Calculated properties

formula, system, functional, remark, reaction threshold energy from thermochemistry at 0 K [eV]
the gas-phase dissociative ionization e⁻ + NEtMe2 → CH3N(CH2)CH2CH3⁺ + H + 2 e⁻, parent molecule: ethyldimethylamine, B2GP-PLYP-D3(BJ)//ωB97X-D3(BJ), this method's mean absolute error is over its lab check's limit, 9.16